Simulation summary

According to r2SCAN+SOC, Li3Pt [Fm-3m] has a DOS within ~0.2 eV of EF of 0.298 states/eV per atom and an average band velocity magnitude at EF of 6.689 10⁵ m/s.
At the GGA-PBEsol level, CdZnSn4O10 [Amm2] shows a me* of 0.20 m_0.